Computed values

monoclinic Li<sub>2</sub>AgF<sub>5</sub> in C2/m, No. 12 / r2SCAN meta-GGA / cell volume per atom: 13.5 A^3/atom
CdSiAsP in I212121 / DD-RSH-CAM with spin-orbit coupling / computed band gap: 1.82 eV